First-principles data

Calculations on substitutional S on the O site adjacent to a vacant O site (S_O–Va_O) in monoclinic HfO₂ (P2₁/c) (3-fold Hf-coordinated O site (mean distance 2.08 Å) and 3-fold Hf-coordinated O site (mean distance 2.08 Å), total magnetic moment 0 μB for q = 0 and 1 μB for q = -1, metastable configuration for q = 0) with DD-r2SCAN (remark: one charge is never the lowest (negative U); such values missed their lab check) yield a vertical photoionisation energy for electron release from charge state -1 of 1.69 eV.